Formula, Symmetry, System, Functional, Remark, Result
Sc-Ru-Ag compound Sc3RuAg2, P4/mmm, [001] axis strained uniaxially by +1%, r2SCAN, -, lowest optical phonon at the zone centre (negative if imaginary) 75.41 cm⁻¹
rubidium gold silicide (RbAu3Si), R3m, -, N12, without LO-TO splitting, highest zone-center phonon 300 cm-1
mercury telluride (HgTe), F-43m, "-4.5% biaxial strain in (001), no Poisson relaxation", HSE06, -, "energy relative to the unstrained cell 43.03 meV/atom; mean in-plane stress, positive in tension -4.715 GPa"
CaInCl3, Cmcm, -, PBEsol, -, transverse speed of sound in a polycrystal 1.752 km/s; elastic Debye temperature 193.9 K
Ti2VPd, P42/mmc, -, r²SCAN+SOC, -, density of states within about 0.2 eV of the Fermi level 0.958 states/eV per atom
Ba3Pt3AlZn2In3, Cm, -, HSE06, doubtful, energy of mixing from BaPtZnIn and BaPtAlIn in the R3m structure -9.078 meV/atom
silver scandium telluride (AgScTe2), P-4m2, -, PBEsol, -, shear modulus (Hill average) 5.74 GPa; Young's modulus (Hill average) 16.53 GPa; elastic constant C11 59.46 GPa; elastic constant C12 38.69 GPa; elastic constant C13 41.26 GPa
B2AsN, P-4m2, -, PBEsol0, -, energy of mixing from BN and BAs in the F-43m structure 767.4 meV/atom